Simulation summary

According to DFT-HSE06, NaPbNpCl₆ [P3̄1c, trigonal] has a calculated band gap of 3.72 eV.
According to r2SCAN+rVV10, SnIrSe3 [P21/m] has a mean Bader charge (Sn) of 1.01 e, a mean Bader charge (Ir) of 0.25 e and a mean Bader charge (Se) of -0.42 e.